BaZnP2Se6 (P312, #149) by HSE06 -> atomic volume 29.1 A^3/atom
SrCa3Al3Si5 (Pmm2, #25) by r2SCAN -> atomic volume 22.1 A^3/atom
LN-type zinc metastannate by r2SCAN -> atomic volume 11.3 A^3/atom
Ti7SiO16 (R32) by r²SCANh -> atomic volume 9.5 A^3/atom